DFT results

formula  space group  system  theory  remark  HOMO–LUMO gap at the maximum r2SCAN stress (zero if the dopant introduces carriers) [eV]
Si (elemental silicon)  No. 227  ordered alloy with C on 1 of 16 Si sites, neutral Si<sub>15</sub>C supercell, space group F-43m, (111)[11-2] shear, all other stress components relaxed  r²SCAN  on a coarse k-mesh that may miss the band edges  0.00
AlN  P63mc  ordered alloy with Y on 1 of 8 Al sites, wurtzite structure, neutral Al7YN8 cell of symmetry P3m1, in shear on (10-10) along [-12-10], other stresses relaxed  HSE06 on r²SCAN geometries  on a coarse k-mesh that may miss the band edges  4.06